Simulation summary

Calculations on a dangling bond on an N atom bonded to two Si, near the Si3N4–Si(001) interface (0.1 Å into the amorphous Si3N4 from interface 1, total charge 0, reaction: N• + H2 → N-H + H) with RPBE (remark: one path at one site in one model; the released atom ends up bonded, not free; a carrier stays in the bands, so the reacting atoms have another charge; not checked against measurements) yield a forward barrier of 0.52 eV, a reverse barrier of 1.23 eV and a reaction energy (final less initial state) of -0.71 eV.